Computed values

LaPtIn3 (I4mm), +2% biaxial strain in the (001) plane; HISS; density of states N(E) averaged over approximately EF ± 0.2 eV 0.359 states/eV per atom; elastic strain energy 4.262 meV/atom; mean in-plane stress σ∥ (positive = tensile) 1.288 GPa
Sn2Si2Ge (R3m), -1.6% uniaxial strain along [0001]; optB88-vdW; density of states N(E) averaged over approximately EF ± 0.2 eV 0.036 states/eV per atom; elastic strain energy 2.452 meV/atom; axial stress under uniaxial loading (tensile positive) -1.799 GPa
PtNi₂Al₃ (P4/mmm); HSEsol; density of states N(E) averaged over approximately EF ± 0.2 eV 0.297 states/eV per atom
BaIr (R-3m), at 2 GPa; DFT (r2SCAN) (remark: doubtful: the run may have ended in a false, metastable or unconverged electronic or spin state); density of states N(E) averaged over approximately EF ± 0.2 eV 0.676 states/eV per atom; Fermi velocity averaged over the Fermi surface 3.191 10⁵ m/s; spin polarization ratio near the Fermi energy -18.21 %